Simulation summary

At the RPBE on r2SCAN geometries level, one impact of a neutral 75 eV Ar atom on fluorinated ($\bar{1}$11) facet of m-HfO$_{2}$ carrying 18.3 F per nm² (incident at 0° to the surface normal, trajectory 1.14 Å from F (height 1.0 Å above the top) and 1.30 Å from Hf (depth 0.5 Å below the top), 0 K slab) (remark: not checked against measurements; a longer run might end differently; one trajectory, not a mean) shows a ΔE$_{final}$ of the relaxed Ar-holding slab and everything that left it, at rest, relative to the untouched slab plus free Ar of 0.35 eV.